We ran LAK on r2SCAN geometries on an O atom (neighbours Zn at 1.91 Å (which has 3 O), In at 2.07 Å (5 O), In at 2.15 Å (3 O); 2.88 Å from the defect) at an O vacancy holding one H (charge 0; as H on metal; the missing O was bonded to 2 In, 1 Ga and 1 Zn; nearest metals Zn at 2.0 Å, Ga at 2.2 Å, In at 2.6 Å, In at 2.9 Å and Ga at 3.2 Å) in amorphous InGaZnO₄ with a low mass density of 4.75 g cm⁻³ (remark: a learned potential made the glass; this form is never the stable one in HSE06) and found that its spin-up minus spin-down s-electron count in the atomic PAW sphere is 0.014 electrons and its p contribution to the atom's net spin in its projector augmented-wave (PAW) sphere is 0.051 electrons.
We ran HSE06 on r2SCAN geometries on a Ga atom (neighbours O at 1.84, 1.85, 1.86 and 1.87 Å; nearest metal Ga at 3.07 Å; 4.65 Å from the defect) at an O vacancy (charge +1; the missing O was bonded to 1 In and 2 Ga; nearest metals Ga at 1.5 Å, Ga at 2.0 Å, In at 2.5 Å, Ga at 3.3 Å and Ga at 3.6 Å) in amorphous ternary oxide containing indium and gallium in a mole ratio of 1 to 5 (remark: a learned potential made the glass; this form is never the stable one in HSE06) and found that its spin-up minus spin-down s-electron count in the atomic PAW sphere is 0.002 electrons, its p contribution to the atom's net spin in its projector augmented-wave (PAW) sphere is 0.001 electrons and its n_d↑ − n_d↓ in the atom's PAW sphere is 0.001 electrons.
We ran HSE06 on r2SCAN geometries on an In atom (neighbours O at 2.14, 2.18, 2.18, 2.20 and 2.20 Å; nearest metal In at 3.26 Å; 4.83 Å from the defect) at an O vacancy (charge +1; the missing O was bonded to 2 In, 1 Ga and 1 Zn; nearest metals Ga at 2.1 Å, In at 2.2 Å, In at 2.5 Å, Zn at 2.5 Å and In at 3.5 Å) in amorphous indium gallium zinc oxide with an atomic ratio of In:Ga:Zn = 5:1:3 (remark: a learned potential made the glass; the structure isn't a minimum in HSE06; it may ionize in a larger cell; this form is never the stable one in HSE06) and found that its spin-up minus spin-down s-electron count in the atomic PAW sphere is 0.005 electrons, its p contribution to the atom's net spin in its projector augmented-wave (PAW) sphere is 0.001 electrons and its n_d↑ − n_d↓ in the atom's PAW sphere is 0.000 electrons.
We ran r²SCAN on an H atom (neighbours Zn at 1.75 Å (which has 3 O), In at 1.96 Å (3 O); nearest O at 2.61 and 2.67 Å) at an O vacancy holding one H (charge 0; as H on metal; the missing O was bonded to 2 In and 1 Zn; nearest metals In at 1.8 Å, Zn at 2.0 Å, In at 2.2 Å, In at 3.5 Å and Ga at 3.5 Å) in amorphous indium gallium zinc oxide with an atomic ratio of In:Ga:Zn = 4:2:3 (remark: a learned potential made the glass; it may ionize in a larger cell; this form is never the stable one in HSE06) and found that its spin-up minus spin-down s-electron count in the atomic PAW sphere is 0.097 electrons.
When an O atom (neighbours Ga at 1.92 Å (which has 4 O), Ga at 1.92 Å (3 O), In at 2.39 Å (7 O), In at 2.44 Å (6 O); 3.07 Å from the defect) at an O vacancy (charge +1; the missing O was bonded to 2 In and 1 Ga; nearest metals Ga at 1.8 Å, In at 2.5 Å, In at 2.6 Å, Ga at 2.9 Å and In at 3.6 Å) in amorphous ternary oxide containing indium and gallium in a mole ratio of 3 to 1 is calculated with LAK on r2SCAN geometries (remark: a learned potential made the glass; it may ionize in a larger cell; this form is never the stable one in HSE06), the spin-up minus spin-down s-electron count in the atomic PAW sphere is 0.005 electrons and the p contribution to the atom's net spin in its projector augmented-wave (PAW) sphere is 0.055 electrons.
When an O atom (neighbours Ga at 1.83 Å (which has 4 O), Ga at 1.86 Å (4 O), Zn at 2.06 Å (4 O); 2.62 Å from the defect) at interstitial H (charge 0; as H on metal; nearest metals Zn at 1.7 Å, Zn at 2.0 Å, Ga at 3.0 Å, Ga at 3.1 Å and Ga at 3.1 Å) in amorphous ternary oxide containing gallium and zinc in a mole ratio of 1 to 1 is calculated with LAK on r2SCAN geometries (remark: a learned potential made the glass; this form is never the stable one in HSE06), the spin-up minus spin-down s-electron count in the atomic PAW sphere is 0.004 electrons and the p contribution to the atom's net spin in its projector augmented-wave (PAW) sphere is 0.083 electrons.
We ran r²SCAN on an In atom (neighbours O at 2.03, 2.05, 2.13 and 2.17 Å; nearest metal Ga at 3.29 Å; 4.56 Å from the defect) at an O vacancy holding two H (charge +1; as H2; the missing O was bonded to 3 Ga; nearest metals Ga at 1.8 Å, Ga at 2.2 Å, Ga at 2.3 Å, Ga at 3.3 Å and In at 3.4 Å) in amorphous ternary oxide containing indium and gallium in a mole ratio of 1 to 1 (remark: a learned potential made the glass; it may ionize in a larger cell; this form is never the stable one in HSE06) and found that its spin-up minus spin-down s-electron count in the atomic PAW sphere is 0.003 electrons, its p contribution to the atom's net spin in its projector augmented-wave (PAW) sphere is 0.000 electrons and its n_d↑ − n_d↓ in the atom's PAW sphere is 0.000 electrons.
When an In atom (neighbours O at 2.16, 2.16, 2.16, 2.18, 2.25 and 2.38 Å; nearest metal Zn at 3.08 Å; 6.13 Å from the defect) at an O vacancy (charge +1; the missing O was bonded to 1 In, 1 Ga and 1 Zn; nearest metals Ga at 1.9 Å, Zn at 2.0 Å, In at 2.6 Å, In at 3.1 Å and Ga at 3.4 Å) in amorphous indium gallium zinc oxide with an atomic ratio of In:Ga:Zn = 1:2:1 is calculated with r²SCAN (remark: a learned potential made the glass; this form is never the stable one in HSE06), the spin-up minus spin-down s-electron count in the atomic PAW sphere is 0.002 electrons, the p contribution to the atom's net spin in its projector augmented-wave (PAW) sphere is 0.001 electrons and the n_d↑ − n_d↓ in the atom's PAW sphere is 0.001 electrons.
When a Ga atom (neighbours O at 1.79, 1.83 and 1.93 Å; nearest metal Zn at 2.82 Å; 1.78 Å from the defect) with the most spin in its sphere at an O vacancy (charge +1; the missing O was bonded to 1 Ga and 2 Zn; nearest metals Ga at 1.8 Å, Zn at 1.8 Å, Zn at 1.8 Å, Zn at 3.1 Å and Zn at 3.4 Å) in amorphous ternary oxide containing gallium and zinc in a mole ratio of 1 to 5 is calculated with r²SCAN (remark: a learned potential made the glass; this form is never the stable one in HSE06), the spin-up minus spin-down s-electron count in the atomic PAW sphere is 0.052 electrons, the p contribution to the atom's net spin in its projector augmented-wave (PAW) sphere is 0.065 electrons and the n_d↑ − n_d↓ in the atom's PAW sphere is 0.013 electrons.
We ran HSE06 on r2SCAN geometries on a Ga atom (neighbours O at 1.81, 1.82 and 1.87 Å; nearest metal Ga at 2.80 Å; 1.83 Å from the defect) with the most spin in its sphere at an O vacancy holding one H (charge 0; as H on metal; the missing O was bonded to 2 Ga and 1 Zn; nearest metals Ga at 1.7 Å, Ga at 1.8 Å, Zn at 2.4 Å, Ga at 2.9 Å and Ga at 3.1 Å) in amorphous Ga-Zn oxide (Ga:Zn = 5:1) (remark: a learned potential made the glass; this form is never the stable one in HSE06) and found that its spin-up minus spin-down s-electron count in the atomic PAW sphere is 0.062 electrons, its p contribution to the atom's net spin in its projector augmented-wave (PAW) sphere is 0.107 electrons and its n_d↑ − n_d↓ in the atom's PAW sphere is 0.015 electrons.
We ran HSE06 on r2SCAN geometries on a Ga atom (neighbours O at 1.81, 1.81, 1.86 and 1.88 Å; nearest metal Zn at 3.15 Å; 4.67 Å from the defect) at an O vacancy (charge +1; the missing O was bonded to 2 Ga and 1 Zn; nearest metals Ga at 1.8 Å, Ga at 1.8 Å, Zn at 2.7 Å, Ga at 3.5 Å and Zn at 3.5 Å) in amorphous In-Ga-Zn oxide (In:Ga:Zn = 2:3:1) (remark: a learned potential made the glass; this form is never the stable one in HSE06) and found that its spin-up minus spin-down s-electron count in the atomic PAW sphere is 0.002 electrons, its p contribution to the atom's net spin in its projector augmented-wave (PAW) sphere is 0.003 electrons and its n_d↑ − n_d↓ in the atom's PAW sphere is 0.001 electrons.
We ran r²SCAN on an In atom (neighbours O at 2.04, 2.06, 2.07 and 2.08 Å; nearest metal Ga at 2.93 Å; 2.25 Å from the defect) at an O vacancy (charge +1; the missing O was bonded to 3 In; nearest metals In at 2.0 Å, In at 2.2 Å, In at 2.3 Å, In at 3.1 Å and In at 3.6 Å) in amorphous indium gallium zinc oxide with an atomic ratio of In:Ga:Zn = 10:1:1 (remark: a learned potential made the glass; it may ionize in a larger cell; this form is never the stable one in HSE06) and found that its spin-up minus spin-down s-electron count in the atomic PAW sphere is 0.012 electrons, its p contribution to the atom's net spin in its projector augmented-wave (PAW) sphere is 0.013 electrons and its n_d↑ − n_d↓ in the atom's PAW sphere is 0.006 electrons.
When a Zn atom (neighbours O at 1.92, 1.92, 1.96 and 2.00 Å; nearest metal Zn at 2.80 Å; 2.57 Å from the defect) at an O vacancy (charge +1; the missing O was bonded to 2 In, 1 Ga and 1 Zn; nearest metals In at 1.7 Å, Ga at 1.8 Å, Zn at 2.6 Å, In at 2.6 Å and Ga at 3.7 Å) in amorphous indium gallium zinc oxide with an atomic ratio of In:Ga:Zn = 1:3:2 is calculated with HSE06 on r2SCAN geometries (remark: a learned potential made the glass; this form is never the stable one in HSE06), the spin-up minus spin-down s-electron count in the atomic PAW sphere is -0.002 electrons, the p contribution to the atom's net spin in its projector augmented-wave (PAW) sphere is -0.002 electrons and the n_d↑ − n_d↓ in the atom's PAW sphere is 0.004 electrons.
We ran r²SCAN on an O atom (neighbours Zn at 1.99 Å (which has 4 O), Zn at 2.02 Å (4 O), Zn at 2.07 Å (4 O), In at 2.11 Å (5 O); 2.87 Å from the defect) at an O vacancy (charge +1; the missing O was bonded to 4 In; nearest metals In at 1.9 Å, In at 2.2 Å, In at 2.7 Å, In at 2.7 Å and Zn at 3.1 Å) in amorphous ternary oxide containing indium and zinc in a mole ratio of 1 to 1 (remark: a learned potential made the glass; it may ionize in a larger cell; this form is never the stable one in HSE06) and found that its spin-up minus spin-down s-electron count in the atomic PAW sphere is 0.007 electrons and its p contribution to the atom's net spin in its projector augmented-wave (PAW) sphere is 0.054 electrons.
When a Zn atom (neighbours O at 1.93, 1.94 and 2.03 Å; nearest metal Ga at 2.64 Å; 3.05 Å from the defect) at an O vacancy holding one H (charge 0; as H on metal; the missing O was bonded to 2 Ga and 1 Zn; nearest metals Ga at 1.9 Å, Ga at 2.0 Å, Zn at 2.1 Å, Ga at 2.6 Å and Zn at 3.1 Å) in amorphous Ga-Zn oxide (Ga:Zn = 2:1) is calculated with HSE06 on r2SCAN geometries (remark: a learned potential made the glass; this form is never the stable one in HSE06), the spin-up minus spin-down s-electron count in the atomic PAW sphere is 0.043 electrons, the p contribution to the atom's net spin in its projector augmented-wave (PAW) sphere is 0.049 electrons and the n_d↑ − n_d↓ in the atom's PAW sphere is 0.015 electrons.
We ran LAK on r2SCAN geometries on an In atom (neighbours O at 2.13, 2.17, 2.18, 2.26, 2.26 and 2.38 Å; nearest metal Ga at 3.31 Å; 4.84 Å from the defect) at an O vacancy holding one H (charge 0; as H on metal; the missing O was bonded to 1 In and 2 Ga; nearest metals Ga at 1.6 Å, Ga at 1.7 Å, In at 2.9 Å, Ga at 3.1 Å and Ga at 3.2 Å) in amorphous ternary oxide containing indium and gallium in a mole ratio of 1 to 2 (remark: a learned potential made the glass; this form is never the stable one in HSE06) and found that its spin-up minus spin-down s-electron count in the atomic PAW sphere is 0.003 electrons, its p contribution to the atom's net spin in its projector augmented-wave (PAW) sphere is 0.003 electrons and its n_d↑ − n_d↓ in the atom's PAW sphere is 0.001 electrons.